Simulation summary

TM run on ordered In0.5Ga2.5BSb4 (R3m), under uniaxial strain of -1% in the [11-20] direction finished: theoretical band gap = 0.00 eV
vdW-DF2 run on PtRhAl2 (I4/mmm) finished: DOS near EF (about ±0.2 eV) = 0.328 states/eV per atom, mean carrier speed at the Fermi energy = 7.400 10⁵ m/s